DFT results

| crystal | symmetry | functional | lowest ω_opt(Γ) (< 0 if imaginary) [1/cm] |
|---|---|---|---|
| dhcp Al | P63/mmc | LDA | 82.05 |
| Co4Ir2MoTa | Cmmm | PET-OMat-S (machine-learned potential) | 111.7 |
| Ti3AuIn2 | P4/mmm | PBEsol | 70.46 |
| Ba3Bi4Cu2Mg2 | P-3m1 | vdW-DF3-opt2 | 32.37 |